DFT results

When ThBiPo in Pnma is calculated with r2SCAN+rVV10, the net magnetic moment is 0.0 μB/atom.
When BaMg2Ge2 in I4/mmm is calculated with DFT-r2SCAN, the net magnetic moment is 0.0 μB/atom.
When Ba(SH)2 in P-1 is calculated with r2SCAN+rVV10, the net magnetic moment is 0.0 μB/atom.
When ReOs in Pnma is calculated with DFT-r2SCAN, the net magnetic moment is 0.0 μB/atom.
We ran DFT-r2SCAN on KLaNb4O12 in Amm2 and found that its net magnetic moment is 0.0 μB/atom.
We ran DFT-r2SCAN on HfAs2O7 in R-3 and found that its net magnetic moment is 0.0 μB/atom.
We ran DFT-r2SCAN on NbCuZn6 in Fm-3m and found that its net magnetic moment is 0.0 μB/atom.
When Ag6ZnGa in Fm-3m is calculated with DFT-PBEsol, the net magnetic moment is 0.0 μB/atom.
When LiBeB4N5 in C2/c is calculated with r2SCAN+rVV10, the net magnetic moment is 0.0 μB/atom.
When Sr2Cu3O5 in Immm is calculated with rev-vdW-DF2, the net magnetic moment is 0.0 μB/atom.
When SrRh2Ga2 in I4/mmm is calculated with DFT-r2SCAN, the net magnetic moment is 0.0 μB/atom.
We ran DFT-r2SCAN on RbKCu2H4 in C2 and found that its net magnetic moment is 0.0 μB/atom.
We ran DFT-r2SCAN on SrInGa2Pb in I-4m2 and found that its net magnetic moment is 0.0 μB/atom.
When SrPbS2 in P4/mmm is calculated with r2SCAN+rVV10, the net magnetic moment is 0.0 μB/atom.
When Na3NdBi4 in P4/mmm is calculated with r2SCAN+rVV10 (remark: 4f moments left out), the net magnetic moment is 0.0 μB/atom.
When ordered Rb0.5Li0.5Br in Cmc21 is calculated with DFT-r2SCAN, the net magnetic moment is 0.0 μB/atom.
We ran r2SCAN+rVV10 on ordered Na0.5Li0.5I in Pna21 and found that its net magnetic moment is 0.0 μB/atom.
We ran DFT-r2SCAN on Sr2RhAu in Fm-3m and found that its net magnetic moment is 0.0 μB/atom.
We ran r2SCAN+rVV10 on Li2TlAlS4 in Pmn21 and found that its net magnetic moment is 0.0 μB/atom.
When LaOsH8 in I-4m2 is calculated with DFT-PBEsol, the net magnetic moment is 0.0 μB/atom.
When La2AlSiH3 in Pm is calculated with DFT-r2SCAN, the net magnetic moment is 0.0 μB/atom.
When AgSbTe2 in R-3m is calculated with r2SCAN+rVV10, the net magnetic moment is 0.0 μB/atom.
We ran DFT (LDA) on SrRhSb in P-6m2 and found that its net magnetic moment is 0.0 μB/atom.
When Sr2TaO3N in Immm is calculated with DFT-HSE06, the net magnetic moment is 0.0 μB/atom.
When Zr2B2S in P-6m2 is calculated with r2SCAN+rVV10, the net magnetic moment is 0.0 μB/atom.
We ran r2SCAN+rVV10 on PaO2Br in Cmcm and found that its net magnetic moment is 0.0 μB/atom.
We ran DFT-PBEsol on Sc2TiPt3 in P-3m1 and found that its net magnetic moment is 0.0 μB/atom.
We ran r2SCAN+rVV10 on Pb3I2Br4 in P-3m1 and found that its net magnetic moment is 0.0 μB/atom.
We ran DFT-PBE on ScReSi in P-62m and found that its net magnetic moment is 0.0 μB/atom.
When HfTi2S6 in R-3 is calculated with DFT-r2SCAN, the net magnetic moment is 0.0 μB/atom.
We ran r2SCAN+rVV10 on BaAl2Te4 in P4/nbm and found that its net magnetic moment is 0.0 μB/atom.
When Ba3Ge4Ta6O26 in P-62m is calculated with DFT-r2SCAN, the net magnetic moment is 0.0 μB/atom.